Computed values

formula; space group; system; theory; surface energy γ [J m⁻²]
TaAlZnO₅ (11-1); Cc; -; r2SCAN meta-GGA; 1.2
SbAs₇O₂₀ (101); P1; -; r²SCAN+rVV10; 1.1
Sr2La2Mg2TaSbO12; P1; (-112) surface; r2SCAN meta-GGA; 1.5
ZrBaSb (001); P4/nmm; -; r2SCAN meta-GGA; 0.2
CsDyMgSe3; Cmcm; (150) surface; r²SCAN+rVV10; 0.5
Pt₅Ni₄ (310); C2/m; -; r2SCAN meta-GGA; 1.7
Bi₄Pb₃Pt₃ (113); P4/m; -; r2SCAN meta-GGA; 0.5
Sn₃Zn₂CdN₆ (110); I-42d; -; r²SCAN+rVV10; 1.8